Simulation summary

## substrate-free HfO₂ film 8 cation layers thick, cut parallel to the (110) plane of the monoclinic P21/c crystal, with 3 × (O replaced by NH) on each face per 38 Å² cell
one-shot HSE06 on r2SCAN+rVV10 orbitals and geometries results
remark: not checked against measurements; sensitive to the arrangement of H; the k-mesh can miss a band edge
electron affinity measured from the bulk EC to the mean of the two surface vacuum levels: 0.37 eV

## Pt2B (P63/mmc), r2SCAN structure
HSE06 + Boltzmann transport with a constant relaxation time results
remark: the same calculation in r2SCAN missed its lab check on Hall coefficients for a constant mean free path; the lattice has imaginary phonons at 295 K in one or more functionals
normal Hall coefficient at 295 K (low field along a, negative for n-type conduction): 0.235 ×10⁻¹⁰ m³/C
ordinary Hall coefficient R0 in the low-field limit (T = 295 K, H ∥ c, negative for electrons): 1.60 ×10⁻¹⁰ m³/C
direction-averaged initial slope dρ_H/dB of the ordinary Hall resistivity at 295 K (negative if electron-like): 0.689 ×10⁻¹⁰ m³/C

## atomic Cl on O-precovered Ru(0001) (11.8 O/nm²), 1.02 nm² cell
rev-vdW-DF2 results
minimum bond length from adsorbed-species chlorine to surface ruthenium: 2.42 angstrom

## the reaction CCHCCHCO* → CHCCHC* + CO* on Co(0001)
rev-vdW-DF2 results
remark: not checked against measurements
reaction energy with each species adsorbed separately: -0.64 eV

## atomic oxygen on Cu(100), 1.7 O atoms/nm², most stable site
BEEF-vdW on rescaled rev-vdW-DF2 geometries results
remark: the same calculation in rev-vdW-DF2 missed its lab check on pure metals
ΔE_O = E(O*) − E(*) − [E(H₂O, gas) − E(H₂, gas)]: 0.46 eV

## GaMe3 adsorbed on amorphous SiO2 with 4.1 Si-CH3 per nm², coverage 0.69 per nm², reacted: split into GaC2H6 (on O) and CH3 (on Si), 1 Ga-C bond opened
ωB97M-V//r2SCAN+rVV10 results
remark: not checked against measurements; one small patch, and a learned potential made the glass; other products may be lower
ΔE_ads, reactive, from the gas phase (exothermic < 0): -1.38 eV

## surface reaction N₂H₄(ads) + I(ads) → NH₂NH(ads) + HI(ads) on Mo(111)
harmonic transition-state theory on RPBE//rev-vdW-DF2 results
200 °C forward rate constant per site at unit coverages, log10(k/s⁻¹): -7.6
300 °C forward rate constant per site at unit coverages, log10(k/s⁻¹): -3.7
400 °C forward rate constant per site at unit coverages, log10(k/s⁻¹): -0.9
log₁₀(k_−1/s⁻¹), reverse step, per site with θ = 1 for each reacting adsorbate, T = 300 °C: 7.0

## hexagonal GaN, Irᵢ, net spin 1 μB at charge +2 and 0 μB at charge +1
DD-r2SCAN results
remark: one charge is never the lowest (negative U)
charge-state transition level (2+/+) referenced to the VBM: 1.18 eV
charge-state transition level (2+/+) under the CBM: 2.51 eV